formula, symmetry, method, result
Rb2BaGeBr6, P21/c, r2SCAN+rVV10, electric field gradient Vzz at Rb -1.99 ×10²¹ V/m²; EFG asymmetry (Rb) 0.39; Rb NQCC (absolute value) 6.42 MHz; highest pure quadrupole resonance frequency of rubidium 3.29 MHz; electric field gradient Vzz at Ba 1.56 ×10²¹ V/m²; EFG asymmetry (Ba) 0.06
SrZn2In3, #12, DFT (r2SCAN), electric field gradient Vzz at Sr 1.55 ×10²¹ V/m²; EFG asymmetry (Sr) 0.19; Sr NQCC (absolute value) 11.4 MHz; highest pure quadrupole resonance frequency of strontium 1.90 MHz
BaIr2Al2, P4/nmm, DFT (r2SCAN), electric field gradient Vzz at Ba -5.22 ×10²¹ V/m²; EFG asymmetry (Ba) 0.00; Ba NQCC (absolute value) 29.8 MHz; highest pure quadrupole resonance frequency of barium 14.9 MHz
La4Ru, #141, DFT (r2SCAN), electric field gradient Vzz at La 12.1 ×10²¹ V/m²; EFG asymmetry (La) 0.39; La NQCC (absolute value) 60.4 MHz; highest pure quadrupole resonance frequency of lanthanum 12.7 MHz; electric field gradient Vzz at Ru -21.3 ×10²¹ V/m²; EFG asymmetry (Ru) 0.00
NbW6Mo, #65, DFT (r2SCAN), electric field gradient Vzz at Nb 0.99 ×10²¹ V/m²; EFG asymmetry (Nb) 0.27; Nb NQCC (absolute value) 7.69 MHz; highest pure quadrupole resonance frequency of niobium 1.27 MHz; electric field gradient Vzz at Mo -2.31 ×10²¹ V/m²; EFG asymmetry (Mo) 0.07
Ce2InGe2, #127, DFT (r2SCAN), electric field gradient Vzz at In -10.2 ×10²¹ V/m²; EFG asymmetry (In) 0.00; In NQCC (absolute value) 190 MHz; highest pure quadrupole resonance frequency of indium 31.7 MHz; electric field gradient Vzz at Ge -11.5 ×10²¹ V/m²; EFG asymmetry (Ge) 0.05
Ca2RhTaO6, #14, DFT (r2SCAN), electric field gradient Vzz at Ta -4.15 ×10²¹ V/m²; EFG asymmetry (Ta) 0.27; Ta NQCC (absolute value) 318 MHz; highest pure quadrupole resonance frequency of tantalum 67.7 MHz
ScPd4Al3, #166, DFT (r2SCAN), electric field gradient Vzz at Sc -0.26 ×10²¹ V/m²; EFG asymmetry (Sc) 0.00; Sc NQCC (absolute value) 1.38 MHz; highest pure quadrupole resonance frequency of scandium 0.295 MHz
TlAc2AgS4, #63, r2SCAN+rVV10, electric field gradient Vzz at Tl 7.00 ×10²¹ V/m²; EFG asymmetry (Tl) 0.11; electric field gradient Vzz at Ag -1.03 ×10²¹ V/m²; EFG asymmetry (Ag) 0.89; electric field gradient Vzz at Ac 6.18 ×10²¹ V/m²; EFG asymmetry (Ac) 0.63
YAcCo4B4, P4/mmm, DFT (r2SCAN), electric field gradient Vzz at Y -9.87 ×10²¹ V/m²; EFG asymmetry (Y) 0.00; electric field gradient Vzz at Ac -65.6 ×10²¹ V/m²; EFG asymmetry (Ac) 0.00; electric field gradient Vzz at Co 1.39 ×10²¹ V/m²; EFG asymmetry (Co) 0.09
Ag4ICl3, I-42m, r2SCAN+rVV10, electric field gradient Vzz at Ag 1.23 ×10²¹ V/m²; EFG asymmetry (Ag) 0.01; electric field gradient Vzz at I 0.95 ×10²¹ V/m²; EFG asymmetry (I) 0.00; I NQCC (absolute value) 15.9 MHz; highest pure quadrupole resonance frequency of iodine 4.77 MHz
ZrIr2Zn, #123, DFT (r2SCAN), electric field gradient Vzz at Zr -3.17 ×10²¹ V/m²; EFG asymmetry (Zr) 0.00; Zr NQCC (absolute value) 13.5 MHz; highest pure quadrupole resonance frequency of zirconium 4.05 MHz; electric field gradient Vzz at Zn -0.20 ×10²¹ V/m²; EFG asymmetry (Zn) 0.00